{"formula": "Si2N2O", "sg": "Cmc21", "case": "vacancy of N next to a vacancy of Si, charge 0, spin 1/2, about C1 symmetry, nucleus: O with 2 Si at 1.62 to 1.63 Å, 2.67 Å from the atom with the most spin", "xc": "DD-PBE0 on HSE06 geometries", "isotropic ¹⁷O HFCC [MHz]": -6.52, "axial component of the ¹⁷O hyperfine tensor, (A∥ − A_iso)/2 [MHz]": -6.01, "¹⁷O quadrupole coupling constant [MHz]": -5.23, "net unpaired spin inside the atomic Voronoi polyhedron [electrons]": 0.031}